Simulation summary

rev-vdW-DF2 with spin-orbit coupling run on rhombohedral-stacked MoSe2 bilayer in the AbA BcB configuration, under a vertical pressure of 8 GPa, sites lettered from the bottom, anions in capitals (remark: not checked against measurements) finished: energy difference between the two topmost valence bands at K = 151 meV, ΔV (electrostatic potential averaged over atomic sites, top layer − bottom layer) = -118.3 mV
HSE06 on r2SCAN+rVV10 geometries run on rhombohedral-stacked WS2 bilayer in the AbA BcB configuration, under a vertical pressure of 0.5 GPa, sites lettered from the bottom, anions in capitals (remark: not checked against measurements) finished: energy difference between the two topmost valence bands at K = 62 meV, ΔV (electrostatic potential averaged over atomic sites, top layer − bottom layer) = -54.7 mV